DFT results

compound & space group & functional & result \\
\hline
Cr2NbO6 & P42/mnm & r2SCAN meta-GGA & volume 10.3 Å³/atom \\
intermetallic Co3Al4(01-15) surface & R-3m & r2SCAN meta-GGA & work function 4.43 eV \\
cesium ruthenium oxide (CsRu3O6) & P21/m & r2SCAN meta-GGA & density 5.32 g/cm³; energy above competing phases 38 meV/atom; cohesive energy 4.87 eV/atom; states at Fermi level 0.36 per eV per atom \\
bismuth selenide (BiSe2) & P-3m1 & DFT (PBEsol) & volume 26.0 Å³/atom \\